At the r2SCAN level, Sr$_{2}$SF$_{2}$ (P$\bar{3}$m1, no. 164) shows a volume of 20.7 Å³ per atom.

At the r2SCAN level, KH$_{2}$PO$_{3}$S (Cm, no. 8) shows an energy of formation of -1.63 eV per atom.

At the r²SCAN+U level, Ca$_{2}$AlCrO$_{5}$ (Ima2, no. 46) shows a density of 3.75 g/cm³ and an energy above competing phases of 2 meV/atom.

According to r2SCAN, full-Heusler Co$_{2}$VSi has a largest atomic moment of 1.20 μB, a magnetisation of 0.78 T, a size of the spin polarisation at Fermi level of 100 % and a lead of parallel spins over the best other order of 99 meV per magnetic atom.

According to the RPA on the spins' coupling (on r²SCAN+U's orbitals), NiAsO$_{3}$ (P$\bar{3}$1m, no. 162) has a lead of parallel spins by the RPA of -8 meV per magnetic atom.

When ScAlO3 (Pnma) is measured, the shear modulus is 140 GPa (perovskite, isotropic aggregate). According to r2SCAN, scandium aluminate perovskite (Pnma, no. 62) has a shear modulus of 132 GPa and a Young's modulus of 331 GPa.

At the HSE06 level, Sc$_{2}$V$_{4}$O$_{9}$ (P$\bar{3}$c1, no. 165) shows a computed band gap of 2.49 eV.

At the r2SCAN level, VMnP (Pnma, no. 62) shows a shear modulus of 115 GPa and a Young's modulus of 284 GPa.

According to r²SCAN+rVV10, the (101) facet of magnesium thiogallate (I$\bar{4}$, no. 82) (remark: may be polar) has a surface energy of 0.74 J/m².

At the PBEsol+DMFT at 600 K with a fixed double counting, paramagnetic level, La$_{3}$Co$_{2}$Sn$_{7}$ (Cmmm, no. 65) shows a paramagnet's gap by DMFT of 0.0 eV, a mass enhancement by DMFT of 1.20, an electronic heat capacity coefficient γ by DMFT, per formula unit of 23.1 mJ/(mol K²), a largest instantaneous local moment along one axis by DMFT of 1.38 μB and a paramagnet's largest lasting local moment along one axis by DMFT of 0.21 μB.

At the diffusion Monte Carlo on cohesion (with LDA's fixed nodes) level, Ba$_{3}$Sc$_{2}$F$_{12}$ (P4/mbm, no. 127) shows a cohesive energy by diffusion Monte Carlo of 5.70 eV per atom.

At the HSE06 level, SrV$_{2}$O$_{5}$ (Pmmn, no. 59) shows a net moment of 0.00 μB per atom.

According to r2SCAN, the (0001) facet of FeCo$_{3}$Ni$_{3}$ (P6$_{3}$/m, no. 176) has a surface energy of 2.27 J/m².

According to r2SCAN, Ni6Pt5 (P1) has a volume of 13.0 Å³ per atom.

According to DD-r²SCANH with spin-orbit coupling, NaAsTe$_{2}$ (C2/c, no. 15) has a computed band gap of 1.01 eV.

At the r2SCAN level, LaBi$_{2}$O$_{4}$Br (P2$_{1}$/c, no. 14) shows a bulk modulus of 57 GPa.